Calculations on Os<sub>3</sub>Mn(0001) surface (P6<sub>3</sub>/mmc) with r2SCAN yield a work function φ of 5.01 eV. With HSE06, we obtain for Cu2ZnSiTe2Se2 (P1) a mean atomic volume of 24.1 Å3/atom. Calculations on Al<sub>4</sub>Ti<sub>2</sub>C<sub>5</sub>(0001) surface (R-3m) with r2SCAN yield a work function φ of 3.88 eV. Calculations on MgCd2Se3 (Imm2) (bands: hse06, direction: fastest, kelvin: 300, field: 100, length: 50, height: 1.15) with ensemble Monte Carlo (on r2SCAN's valleys corrected by HSE06, with an input set by hand) (remark: with an input chosen by hand) yield a transient electron drift velocity averaged over the initial 50 nm at 100 kV/cm of 2.90 10⁷ cm/s and a μ<sub>e</sub> along the field (Monte Carlo) of 570 cm² V⁻¹ s⁻¹.